Calculated properties

According to LDA on r2SCAN+rVV10 geometries, a free-standing (101) slab of tetragonal (P42/nmc) ZrO₂ with 6 cation layers (indexed on a 3.6 × 3.6 × 5.2 Å cell, with 2 H2O taken up on each face, doped with 1 La for Zr and 1 interstitial H per 45 Å² cell, dopants in the outermost cation layer) (remark: not checked against measurements; includes a lasting rearrangement of the host) has a solution energy (taking up hexagonal La2O3 and H2O and giving off monoclinic ZrO2) of -2.111 eV per La. According to r2SCAN on r2SCAN+rVV10 geometries, a free-standing (101) slab of tetragonal (P42/nmc) HfO₂ with 6 cation layers (indexed on a 3.6 × 3.6 × 5.2 Å cell, with 2 H2O taken up on each face, doped with 2 La for Hf and 1 O vacancy per 45 Å² cell, dopants in the second cation layer at the face with the lower vacuum level before doping) (remark: not checked against measurements) has a solution energy (taking up hexagonal La2O3 and giving off monoclinic HfO2) of -0.235 eV per La. According to r2SCAN on r2SCAN+rVV10 geometries, a wurtzite AlN (0001) slab model (space group P63mc, 7 cation layers, no substrate) (2×2 cell, with 3 × (OH⁻ added on the positive face and H⁺ added on the negative face), doped with 1 La for Al per 33 Å² cell, dopants in the outermost cation layer at the polarization's negative face) (remark: not checked against measurements; includes a lasting rearrangement of the host) has a solution energy (taking up rock-salt LaN and giving off wurtzite AlN) of 1.527 eV per La. At the r2SCAN+rVV10 level, an unsupported (101) thin film of I41/amd anatase TiO₂ with a thickness of 6 metal-atom layers (2×1 cell, bare, doped with 1 La for Ti and 1 interstitial H per 39 Å² cell, dopants in the second cation layer) (remark: not checked against measurements) shows a solution energy (taking up hexagonal La2O3 and H2O and giving off rutile TiO2) of 1.244 eV per La and a change on doping in the vacuum-level step (face near the dopants minus far face) of -0.18 eV. At the r2SCAN+rVV10 level, free-standing α-Al₂O₃ in the corundum structure (R3̄c, (011̄2) slab, thickness = 8 cation layers) (indexed on a 4.8 × 4.8 × 13.0 Å cell, 2×2 cell, bare, doped with 1 La for Al per 97 Å² cell, dopants in the outermost cation layer) (remark: not checked against measurements) shows a solution energy (taking up hexagonal La2O3 and giving off corundum) of -0.626 eV per La and a change on doping in the vacuum-level step (face near the dopants minus far face) of -1.32 eV.